Q: What does PBEsol give for N on the O site (site 4 of 6) in ordered In₀.₅Al₁.₅O₃ (Cm) (x_N = 8.33%)?
A: The lattice constant a is 12.33 Å, the lattice constant b is 3.043 Å, the lattice constant c is 5.866 Å, the mean distance from the doped site to its 4 nearest neighbours is 2.054 Å and the change in volume per atom is 1.153 %.

Task: estimate the PET-OMat-S (machine-learned potential) result for In substituting for W in TaWSe4 (P-6m2) (1 in 4) (remark: doubtful: it includes the strain energy of another functional's geometry).
Answer: substitution energy 3.07 eV